Computed values

Within SCAN+rVV10, Cd$_3$Hg$_3$S$_2$Se$_4$ in P1 (remark: doubtful: it includes the strain energy of another functional's geometry) is found to have an enthalpy of mixing ΔH$_{mix}$ from the Cc end members Cd$_3$SSe$_2$ and Hg$_3$SSe$_2$ of 1.247 meV/atom.